How well do first-principles methods describe BaPd2P2 (P4/mmm)?

### Lattice constant c
| source | value | notes |
|---|---|---|
| lab | 5.647 Å | CeMg2Si2 type, powder |
| GGA-PBEsol | 5.588 Å | calculated |
| GGA-PBE | 5.688 Å | calculated |
| r²SCAN | 5.721 Å | calculated |

### Lattice constant a
| source | value | notes |
|---|---|---|
| lab | 4.256 Å | CeMg2Si2 type, powder |
| r²SCAN | 4.274 Å | calculated |
| GGA-PBE | 4.301 Å | calculated |
| GGA-PBEsol | 4.223 Å | calculated |